{"compound": "Ru2NiAl3", "space_group": "Pmmm, No. 47", "system": "ε_[100] = +0.75%, uniaxial", "method": "DFT (PBEsol)", "near-Fermi-level density of states (DOS, window half-width ≈ 0.4 eV) [states/eV per atom]": 0.373}